Calculated properties

r2SCAN run on NbN (P-6m2, hexagonal), vacancy-assisted Zr migration, substituting for Nb, as a complex with a vacant Nb site (remark: not checked against measurements; activation energies built on it missed their lab check) finished: migration barrier within the (001) plane = 3.13 eV, upper limit on the migration energy for diffusion in all three dimensions = 3.29 eV, E_saddle,max (solute hops) − E_min (solute–vacancy pair) = 2.44 eV
RPBE run on diffusion of the Sc self-interstitial along the Σ3 (112)[1-10] symmetric tilt grain boundary in L12 Al3Sc (remark: not checked against measurements; a path might leave an antisite behind; may depend on the cell's width) finished: migration barrier Em, [11-1] direction = 2.58 eV
RPBE on r2SCAN geometries run on AlIr (Pm-3m, cubic), vacancy-assisted Ni migration, substituting for Ir, as a complex with a vacant Ir site (remark: not checked against measurements; an upper bound; activation energies built on it missed their lab check) finished: barrier to long-range 3D migration = 4.07 eV, E_saddle,max (solute hops) − E_min (solute–vacancy pair) = 2.33 eV
r2SCAN run on O-vacancy diffusion along the (110) twin boundary in m-HfO2, charge state of the defect: +2 (remark: this method missed its lab check; no finite-size charge correction) finished: migration barrier Em, [001] direction = 0.82 eV, migration activation energy in-plane, at right angles to [001] = 0.85 eV, lowest activation energy for migration along the boundary minus that in the bulk = 0.01 eV
r2SCAN run on zircon (ZrSiO4), N_i migration, path: the lowest for long-range travel, charge -3 (remark: not checked against measurements) finished: Em = 1.61 eV
r2SCAN run on TaN (P-6m2, hexagonal), vacancy-assisted Rh migration, substituting for N, as a complex with a vacant N site (remark: not checked against measurements; activation energies built on it missed their lab check) finished: migration barrier within the (001) plane = 4.24 eV, upper limit on the migration energy for diffusion in all three dimensions = 4.80 eV, E_saddle,max (solute hops) − E_min (solute–vacancy pair) = 4.24 eV
optB86b-vdW on r2SCAN geometries run on Mo2C (Pbcn, orthorhombic), Li_i migration, lattice constants a < c < b (remark: not checked against measurements) finished: barrier to long-range 3D migration = 1.50 eV, transition-state solution energy of Li, highest saddle, vs. elemental bulk Li = 4.38 eV
r2SCAN run on ZnO, Au_i migration, path: the lowest for long-range travel, charge +1 (remark: not checked against measurements) finished: Em = 1.04 eV